1. trigonal magnesium tetrahydroaluminate [P-3m1], 2D sheet, 3 layers: r2SCAN+D3(BJ) height between the outermost atoms 18.15 Å, mean spacing of the layers 5.723 Å
2. SnGeS2Se2, Ga substituting for Ge in a sheet, 16.7% Ga: r2SCAN height between the outermost atoms 3.070 Å, mean distance from the doped site to its 6 nearest neighbours 2.564 Å, change in area per atom -0.869 %